First-principles data

[TASK] WMoSe₂Te₂ (P3m1), Bi_Te defect (next to 3 W), site fraction 1/8 (remark: doubtful: the moment doesn't fit the electron count, so bands are partly filled on this k-mesh): calculated widest gap near the Fermi level = 0.629 eV, calculated gap between filled and empty levels = 0.000 eV
[SevenNet-0 (machine-learned potential)] defect chalcopyrite CdGa₂Te₄ (I4̄), neutral V_Ga defect (site 2 of 2), supercell size: 35 atoms, reference: pure elements: formation energy = 1.61 eV
[r2SCAN] HfPt₂Se₅Te(010) (Cm), t_film = 3.8 Å: ionization potential = 5.62 eV
[PET-OMat-S (machine-learned potential)] MgCdZnTe₃(112̄0) (P3m1), t_film = 9.1 Å: surface energy = 0.22 J/m2
[PBE] CsGaS₂-mC16(001) (C2/c), t_film = 16.6 Å: mean distance to the nearest neighbour = 2.625 Å, distance between the film's outermost nuclei = 15.56 Å, shortest distance between two atoms = 2.141 Å
[PW91] TiSSe (R3m), 2D form, 2-layer (remark: doubtful: the smearing may have much effect on the result): ionization potential = 6.25 eV
[HSE06@PBE] LaLuTa₂O₈ (C2): calculated widest gap near the Fermi level = 5.855 eV, calculated gap between filled and empty levels = 5.855 eV
[PBE] PdNi4 (R-3m), (10-11) surface, 4.5 Å film: mean distance to the nearest neighbour = 2.396 Å, distance between the film's outermost nuclei = 4.059 Å, shortest distance between two atoms = 2.333 Å
[PBEsol] Sn₂Si₃C₅ (P3m1), N_C defect (site 5 of 5), site fraction 1/15 (remark: doubtful: it includes the strain energy of another functional's geometry): substitution energy = -0.16 eV
[PBEsol] Pt₃S₂Se₄ (C2/m): volume = 19.1 Å³/atom
[PBE] GaAlP₂(112̄0) (R3m), t_film = 3.9 Å: surface energy = 0.64 J/m2
[HSE06] AlB₃N₄(112̄0) (P3m1), t_film = 4.1 Å: calculated band gap = 2.95 eV
[LDA] HfZrSe₂Te₂ (Cm), 2D form, 2-layer (remark: doubtful): work function = 5.19 eV
[PBEsol+U] AlVO₄(100) (I4̄m2), t_film = 5.5 Å: ionization potential = 7.36 eV
[LDA] SC16 GaAs(110), t_film = 9.7 Å: mean distance to the nearest neighbour = 2.419 Å, distance between the film's outermost nuclei = 9.707 Å, shortest distance between two atoms = 2.370 Å
[r2SCAN+SOC] W₂MoGe₂Si₄ (Fmm2): density of states within about 0.2 eV of the Fermi level = 0.090 states/eV per atom